DFT results

crystal, symmetry, method, formation energy [eV atom⁻¹]
Gd5GaAl2, "I4/mcm, tetragonal", PBE+U, -0.32
ordered SrHf0.5Zr0.5O3, "P4/mmm, tetragonal", SevenNet-0 (machine-learned potential), -3.31
SnGe2Te3, "I4/mmm, tetragonal", SevenNet-0 (machine-learned potential), -0.16
BaPtSb, "P-6m2, hexagonal", PBE, -0.95